DFT results

compound  space group  method  result
rhombohedral Co3FeSb9Sn3Th  R3  r2SCAN+rVV10  incompressibility 100 GPa
rhombohedral As2Cl2Mg  R-3m  HSE06+D3  cell volume per atom 22.9 Å³ per atom